Calculated properties

The (101) surface of Rb2TcCl2Br4 in I4/mmm, no. 139 (17.5 Å thick layer) was studied in r²SCAN, where its electronic density of states near the Fermi level (within about 0.2 eV) equals 1.433 states/eV per atom.
ZrGa2Al3 in C2/c was studied in PET-MAD-S 1.6 (machine-learned potential), where its bulk modulus B0 equals 91 GPa.